* amorphous fluorinated silicon oxide (SiOF) with 7 at.% fluorine (simulation cell Si$_{36}$F$_{8}$O$_{68}$), reaction Si-O + HF → Si-F + H-O of one molecule with one Si-O bond, for one 1.63 Å Si–O bond chosen for its low-energy transition state, attacked Si coordinated by 4 O, leaving O by 2 Si, Si–O–Si angle 132°: r²SCAN on r²SCAN+rVV10 geometries (remark: not checked against measurements; the glass is a bond-switching model) energy of the unreacted molecule adjacent to the bond vs. the isolated molecule and guest-free glass -0.37 eV
* hydrogenated amorphous silicon-carbon alloy (a-SiC:H) with 42 at.% H (model composition Si$_{40}$C$_{44}$H$_{60}$), reaction Si-H + H2 → Si-H + H2 of one molecule with one Si-H bond, for one reaction site picked to give a low-energy transition state, where H bonded to 1 Si is displaced from Si bonded to 1 H and 3 C, breaking a 1.49 Å bond: rev-vdW-DF2 on r²SCAN+rVV10 geometries (remark: not checked against measurements; the glass is a bond-switching model) energy of the unreacted molecule adjacent to the bond vs. the isolated molecule and guest-free glass -0.01 eV
* a-SiO_x with x = 1.75 (simulation cell: Si$_{40}$O$_{70}$), reaction Si-O + HF → Si-F + H-O of one molecule with one Si-O bond, for one 1.63 Å Si–O bond chosen for its low-energy transition state, attacked Si coordinated by 4 O, leaving O by 2 Si, Si–O–Si angle 119°: PBE0-D3(BJ) on r²SCAN+rVV10 geometries (remark: not checked against measurements; the glass is a bond-switching model) energy of the unreacted molecule adjacent to the bond vs. the isolated molecule and guest-free glass -0.22 eV
* OSG (SiCOH) with two methyl groups per three Si atoms (modeled as Si$_{27}$C$_{18}$O$_{45}$H$_{54}$), reaction Si-CH3 + CH3OH → Si-OCH3 + CH4 of one molecule with one Si-CH3 bond, one typical bond, r = 1.83 Å, θ(Si–C–X) = 108°/111°/113°, nearest neighbors of attacked Si: 3 O and 1 C, of leaving C: 3 H and 1 Si: rev-vdW-DF2 on r²SCAN+rVV10 geometries (remark: not checked against measurements; the glass is a bond-switching model) energy of the unreacted molecule adjacent to the bond vs. the isolated molecule and guest-free glass 0.05 eV
* non-crystalline Zn$_{2}$SiO$_{4}$, reaction Si-O + H2O → Si-OH + H-O of one molecule with one Si-O bond, one typical bond, r(Si–O) = 1.66 Å, CN(attacked Si) = 4 O, CN(leaving O) = 2 Si + 1 Zn, θ at O = 120°, 121° relative to the bond: rev-vdW-DF2 on r²SCAN+rVV10 geometries (remark: not checked against measurements; a learned potential made the glass; other bonds change too; the search is unsure in glasses with a metal; includes a lasting rearrangement of the glass) energy of the unreacted molecule adjacent to the bond vs. the isolated molecule and guest-free glass 0.10 eV
* Si-rich a-SiN:H with 13 at.% H (Si$_{52}$N$_{56}$H$_{16}$ model), reaction Si-N + H2O → Si-OH + H-N of one molecule with one Si-N bond, bond selected as typical, Si–N distance 1.71 Å, first shell of 4 N for the attacked Si and 3 Si for the leaving N, Si–N–Si angles involving the bond 105°, 117°: r²SCAN+rVV10 (remark: not checked against measurements; the glass is a bond-switching model) energy of the unreacted molecule adjacent to the bond vs. the isolated molecule and guest-free glass -0.51 eV
* a-SiCN:H (39 at.% H, Si$_{36}$N$_{22}$C$_{28}$H$_{54}$), reaction Si-N + HBr → Si-Br + H-N of one molecule with one Si-N bond, at one 1.77 Å bond picked for a low transition state, with the attacked Si bonded to 1 H, 1 N and 2 C, and the leaving N to 1 H and 2 Si at angles of 114° and 121° to the bond: PBE0-D3(BJ) on r²SCAN+rVV10 geometries (remark: not checked against measurements; the glass is a bond-switching model) energy of the unreacted molecule adjacent to the bond vs. the isolated molecule and guest-free glass -0.46 eV
* organosilicate glass (SiCOH) with CH3/Si = 1 (Si$_{22}$C$_{22}$O$_{33}$H$_{66}$ model), reaction Si-O + HF → Si-F + H-O of one molecule with one Si-O bond, scissile bond of 1.64 Å chosen to give a low-energy transition structure, attacked Si center bearing 2 O and 2 C, departing O 2-fold coordinated by Si with a bond angle of 137°: r²SCAN on r²SCAN+rVV10 geometries (remark: not checked against measurements; the glass is a bond-switching model) energy of the unreacted molecule adjacent to the bond vs. the isolated molecule and guest-free glass -0.38 eV
* Si$_{28}$B$_{6}$P$_{4}$O$_{75}$ model of BPSG with three B and two P for every 14 Si, reaction B-O + NH3 → B-NH2 + H-O of one molecule with one B-O bond, at a representative 1.37 Å B–O bond, attacked B coordinated by 3 O, leaving O by 1 B and 1 Si, B–O–Si angle 138°: rev-vdW-DF2 on r²SCAN+rVV10 geometries (remark: not checked against measurements; the glass is a bond-switching model) energy of the unreacted molecule adjacent to the bond vs. the isolated molecule and guest-free glass -0.65 eV
* phosphosilicate glass (P/Si molar ratio 0.125, simulated as Si$_{32}$P$_{4}$O$_{74}$), reaction P=O + H2O → P(OH)-OH of one molecule with one P=O bond, at one 1.45 Å bond picked for a low transition state and for a low product, with the attacked P bonded to 4 O, and the double bond's O to 1 P: r²SCAN+rVV10 (remark: not checked against measurements; the glass is a bond-switching model) energy of the unreacted molecule adjacent to the bond vs. the isolated molecule and guest-free glass -0.40 eV
* organosilicate glass (SiCOH) with CH2 as a quarter of its bridges (modelled as Si32C16O48H32), reaction Si-C + HCl → Si-Cl + H-C of one molecule with one Si-C bond, at one 1.85 Å bond picked as typical, with the attacked Si bonded to 2 O and 2 C, and the leaving C to 2 H and 2 Si at angles of 110°, 110° and 111° to the bond: r²SCAN+rVV10 (remark: not checked against measurements; the glass is a bond-switching model) energy of the unreacted molecule adjacent to the bond vs. the isolated molecule and guest-free glass -0.52 eV
* amorphous hydrogenated silicon nitride (SiN:H) with 20 atomic percent hydrogen (simulation cell Si$_{44}$N$_{62}$H$_{26}$), reaction Si-N + H2S → Si-SH + H-N of one molecule with one Si-N bond, at one 1.79 Å bond picked for a low transition state, with the attacked Si bonded to 1 H and 3 N, and the leaving N to 1 H and 2 Si at angles of 119° and 126° to the bond: rev-vdW-DF2 on r²SCAN+rVV10 geometries (remark: not checked against measurements; the glass is a bond-switching model; includes a lasting rearrangement of the glass) energy of the unreacted molecule adjacent to the bond vs. the isolated molecule and guest-free glass 0.07 eV
* non-crystalline As$_{2}$Se$_{3}$, reaction As-Se + H2O → As-OH + H-Se of one molecule with one As-Se bond, one representative site, d(As–Se) = 2.43 Å, ∠As–Se–As = 98°, attacked As bound to 3 Se, leaving Se to 2 As: rev-vdW-DF2 on r²SCAN+rVV10 geometries (remark: not checked against measurements; a learned potential made the glass) energy of the unreacted molecule adjacent to the bond vs. the isolated molecule and guest-free glass -0.29 eV
* non-crystalline Si$_{4}$O$_{5}$N$_{2}$, reaction Si-N + NH3 → Si-NH2 + H-N of one molecule with one Si-N bond, attack at Si bearing 3 O and 1 N, one 1.76 Å bond chosen as representative, leaving N attached to 3 Si with its other bonds 111° and 119° from it: rev-vdW-DF2 on r²SCAN+rVV10 geometries (remark: not checked against measurements; a learned potential made the glass) energy of the unreacted molecule adjacent to the bond vs. the isolated molecule and guest-free glass 0.06 eV
* non-crystalline HfSiO$_{4}$, reaction Si-O + H2 → Si-H + H-O of one molecule with one Si-O bond, single site chosen for a low-energy product: bond length 1.6 Å, Si under attack with 4 O neighbors, departing O with 2 Si neighbors and a bond angle of 130°: PBE0-D3(BJ) on r²SCAN+rVV10 geometries (remark: not checked against measurements; a learned potential made the glass; the search is unsure in glasses with a metal) energy of the unreacted molecule adjacent to the bond vs. the isolated molecule and guest-free glass -0.08 eV
* hydrogenated amorphous silicon carbonitride (SiCN:H) with 21% H (modelled as Si46N32C26H28), reaction Si-N + HF → Si-F + H-N of one molecule with one Si-N bond, at one 1.79 Å bond picked for a low product, with the attacked Si bonded to 1 H and 3 N, and the leaving N to 3 Si at angles of 89° and 120° to the bond: r²SCAN+rVV10 (remark: not checked against measurements; the glass is a bond-switching model; this glass's gap and easiest reactions may be those of defects) energy of the unreacted molecule adjacent to the bond vs. the isolated molecule and guest-free glass -0.65 eV
* amorphous SiO$_{2}$ (OH/Si = 1/6, modeled as Si$_{36}$O$_{75}$H$_{6}$), reaction Si-OH + HF → Si-F + H2O of one molecule with one Si-OH bond, one bond selected for low product energy, r = 1.6 Å, CN(attacked Si) = 4 O, CN(leaving O) = 1 H + 1 Si, angle at the leaving atom 118°: r²SCAN+rVV10 (remark: not checked against measurements; the glass is a bond-switching model) energy of the unreacted molecule adjacent to the bond vs. the isolated molecule and guest-free glass -0.34 eV
* non-crystalline Si$_{2}$N$_{2}$O, reaction Si-O + HF → Si-F + H-O of one molecule with one Si-O bond, scissile bond of 1.63 Å chosen to give a low-energy transition structure, attacked Si center bearing 3 O and 1 N, departing O 2-fold coordinated by Si with a bond angle of 122°: r²SCAN+rVV10 (remark: not checked against measurements; a learned potential made the glass) energy of the unreacted molecule adjacent to the bond vs. the isolated molecule and guest-free glass -0.61 eV
* amorphous silicon oxycarbide with 9% C and no H (modelled as Si42C10O64), reaction Si-O + HF → Si-F + H-O of one molecule with one Si-O bond, at one 1.61 Å bond picked as typical, with the attacked Si bonded to 4 O, and the leaving O to 2 Si at an angle of 122° to the bond: r²SCAN on r²SCAN+rVV10 geometries (remark: not checked against measurements; the glass is a bond-switching model) energy of the unreacted molecule adjacent to the bond vs. the isolated molecule and guest-free glass -0.32 eV
* non-crystalline SiO$_{2}$, reaction Si-O + NH3 → Si-NH2 + H-O of one molecule with one Si-O bond, one representative site, d(Si–O) = 1.63 Å, ∠Si–O–Si = 125°, attacked Si bound to 4 O, leaving O to 2 Si: r²SCAN+rVV10 (remark: not checked against measurements; a learned potential made the glass) energy of the unreacted molecule adjacent to the bond vs. the isolated molecule and guest-free glass -0.32 eV
* amorphous TiO2, reaction Ti-O + H2O → Ti-OH + H-O of one molecule with one Ti-O bond, at one 1.92 Å bond picked for a low transition state, with the attacked Ti bonded to 5 O, and the leaving O to 3 Ti at angles of 105° and 114° to the bond: PBE0-D3(BJ) on r²SCAN+rVV10 geometries (remark: not checked against measurements; a learned potential made the glass; other bonds change too; the search is unsure in glasses with a metal) energy of the unreacted molecule adjacent to the bond vs. the isolated molecule and guest-free glass -0.84 eV
* a-SiOCN (11 at.% H, Si$_{40}$O$_{40}$N$_{18}$C$_{10}$H$_{14}$ supercell), reaction Si-N + H2O → Si-OH + H-N of one molecule with one Si-N bond, Si–N scission at a site chosen as representative, 1.73 Å bond, target Si bound to 2 O, 1 N and 1 C, leaving-group N shared by 3 Si with its other bonds at 116° and 118° to the cleaved one: r²SCAN+rVV10 (remark: not checked against measurements; the glass is a bond-switching model) energy of the unreacted molecule adjacent to the bond vs. the isolated molecule and guest-free glass -0.61 eV
* non-crystalline InGaZnO$_{4}$, reaction Ga-O + H2 → Ga-H + H-O of one molecule with one Ga-O bond, at one 2.11 Å bond picked as typical, with the attacked Ga bonded to 5 O, and the leaving O to 1 Zn, 2 In and 1 Ga at angles of 98°, 110° and 139° to the bond: rev-vdW-DF2 on r²SCAN+rVV10 geometries (remark: not checked against measurements; a learned potential made the glass; the search is unsure in glasses with a metal) energy of the unreacted molecule adjacent to the bond vs. the isolated molecule and guest-free glass 0.44 eV
* a-SiBCN (8 at.% H, Si$_{28}$B$_{24}$N$_{54}$C$_{8}$H$_{10}$ supercell), reaction Si-C + H2O → Si-OH + H-C of one molecule with one Si-C bond, one site chosen for a low TS energy: bond length 1.82 Å, Si under attack bound to 3 N and 1 C, departing C bound to 1 B and 2 Si at 106° and 133° from the bond: rev-vdW-DF2 on r²SCAN+rVV10 geometries (remark: not checked against measurements; the glass is a bond-switching model; other bonds change too; this glass's gap and easiest reactions may be those of defects; counted from a lower form of the glass) energy of the unreacted molecule adjacent to the bond vs. the isolated molecule and guest-free glass -0.62 eV
* amorphous Ta2O5, reaction Ta-O + HF → Ta-F + H-O of one molecule with one Ta-O bond, at one 2.06 Å bond picked for a low transition state, with the attacked Ta bonded to 5 O, and the leaving O to 2 Ta at an angle of 139° to the bond: r²SCAN on r²SCAN+rVV10 geometries (remark: not checked against measurements; a learned potential made the glass; other bonds change too; the search is unsure in glasses with a metal) energy of the unreacted molecule adjacent to the bond vs. the isolated molecule and guest-free glass -0.22 eV
* a-SiO_x with x = 1.5 (simulation cell: Si$_{44}$O$_{66}$), reaction Si-Si + HF → Si-F + H-Si of one molecule with one Si-Si bond, at one representative 2.32 Å bond, attacked Si coordinated to 3 O and 1 Si, leaving Si coordinated to 2 O and 2 Si at 97°, 109° and 130° to that bond: r²SCAN+rVV10 (remark: not checked against measurements; the glass is a bond-switching model) energy of the unreacted molecule adjacent to the bond vs. the isolated molecule and guest-free glass -0.13 eV
* non-crystalline Hf$_{2}$Si$_{2}$O$_{5}$N$_{2}$, reaction Si-N + NH3 → Si-NH2 + H-N of one molecule with one Si-N bond, at one 1.78 Å bond picked for a low transition state and for a low product, with the attacked Si bonded to 3 O and 1 N, and the leaving N to 3 Si at angles of 116° and 120° to the bond: PBE0-D3(BJ) on r²SCAN+rVV10 geometries (remark: not checked against measurements; a learned potential made the glass; the search is unsure in glasses with a metal) energy of the unreacted molecule adjacent to the bond vs. the isolated molecule and guest-free glass -0.24 eV
* non-crystalline MgSiO$_{3}$, reaction Mg-O + H2O → Mg-OH + H-O of one molecule with one Mg-O bond, at one 3.04 Å bond picked as typical, with the attacked Mg bonded to 5 O, and the leaving O to 2 Si at angles of 77° and 149° to the bond: r²SCAN on r²SCAN+rVV10 geometries (remark: not checked against measurements; a learned potential made the glass; other bonds change too; the search is unsure in glasses with a metal; counted from a lower form of the glass) energy of the unreacted molecule adjacent to the bond vs. the isolated molecule and guest-free glass -0.73 eV
* amorphous Al2SiO5, reaction Al-O + HF → Al-F + H-O of one molecule with one Al-O bond, at one 1.72 Å bond picked for a low transition state, with the attacked Al bonded to 4 O, and the leaving O to 1 Si and 1 Al at an angle of 121° to the bond: r²SCAN+rVV10 (remark: not checked against measurements; a learned potential made the glass; the search is unsure in glasses with a metal) energy of the unreacted molecule adjacent to the bond vs. the isolated molecule and guest-free glass -0.62 eV
* amorphous ZrO2, reaction Zr-O + NH3 → Zr-NH2 + H-O of one molecule with one Zr-O bond, at one 2.05 Å bond picked as typical, with the attacked Zr bonded to 7 O, and the leaving O to 3 Zr at angles of 98° and 140° to the bond: r²SCAN+rVV10 (remark: not checked against measurements; a learned potential made the glass; other bonds change too; the search is unsure in glasses with a metal; includes a lasting rearrangement of the glass) energy of the unreacted molecule adjacent to the bond vs. the isolated molecule and guest-free glass 1.28 eV
* non-crystalline La$_{2}$Si$_{2}$O$_{7}$, reaction La-O + H2O → La-OH + H-O of one molecule with one La-O bond, single 2.16 Å bond picked for low TS energy, attacked La 6-fold coordinated by O, leaving O 3-fold coordinated by La with its other bonds at 127° and 138° to this one: r²SCAN on r²SCAN+rVV10 geometries (remark: not checked against measurements; a learned potential made the glass; other bonds change too; the search is unsure in glasses with a metal) energy of the unreacted molecule adjacent to the bond vs. the isolated molecule and guest-free glass -1.12 eV
* amorphous organosilicate dielectric (SiCOH) averaging 0.33 methyl groups per silicon atom (simulated as Si$_{30}$C$_{10}$O$_{55}$H$_{30}$), reaction Si-O + NH3 → Si-NH2 + H-O of one molecule with one Si-O bond, for one 1.63 Å Si–O bond chosen for its low-energy transition state, attacked Si coordinated by 4 O, leaving O by 2 Si, Si–O–Si angle 126°: rev-vdW-DF2 on r²SCAN+rVV10 geometries (remark: not checked against measurements; the glass is a bond-switching model) energy of the unreacted molecule adjacent to the bond vs. the isolated molecule and guest-free glass -0.40 eV